h-BN [P63/mmc], Mg_B–B_N center, at the measured lattice, charge +2, spin 1/2, about Cs symmetry, nucleus: B with 3 N at 1.43 to 1.48 Å, 2.52 Å from the atom with the most spin, mean of 2 alike
functional: HSE
remark: in a test radical the isotropic part was over 25% off the all-electron value
isotropic hyperfine parameter a for ¹¹B: 16.6 MHz
A_dip(¹¹B) (A∥ = A_iso + 2A_dip): 1.57 MHz